Ir₄Cd₄AlB (No. 12) was studied in r2SCAN meta-GGA, where its density of states within about 0.2 eV of the Fermi level equals 0.362 states/eV per atom. CaZn₂ (No. 227) was studied in MS-PBEl, where its density of states within about 0.2 eV of the Fermi level equals 0.503 states/eV per atom.